Calculated properties

formula & system & functional & remark & Ec − ε(+/-) [eV] \\
\hline
Cl on O's site in amorphous InGaZnO4 of low density (5.53 g/cm³) & at an O site originally bonded to Ga at 1.86 Å, Zn at 1.94 Å, In at 2.32 Å, In at 2.40 Å & HISS & a learned potential made the glass; not checked against measurements; one site in one model; one of its charges may have a lower form; the ion has left its site, so it's more like an interstitial near a neutral vacancy; includes a lasting rearrangement of the glass; a lower form of another sort isn't counted & 0.00 \\